Calculated properties

Task: estimate the HSE06+D3(BJ) result for an O vacancy near the a-Al$_{2}$O$_{3}$/SnO(001) interface (7.6 Å deep in SnO, measured from interface 2, 4-fold coordinated by Sn) (remark: one site in one model; shallow levels aren't counted).
Answer: stable charge across the gap of SnO 0.00 e